At the r²SCAN level, wolframite-type ScTaO4 (P2/c) shows a mean Sc-site bond distance (CN = 8) of 2.391 Å. According to r²SCAN, ScBiO4 (C2/c) has a mean Sc-site bond distance (CN = 8) of 2.281 Å. According to r²SCAN, ScBS3 (C2/m) has a mean Sc-site bond distance (CN = 8) of 2.749 Å. According to r²SCAN, ScYTa₂O₈ (P2, #3) has a mean Sc-site bond distance (CN = 8) of 2.383 Å.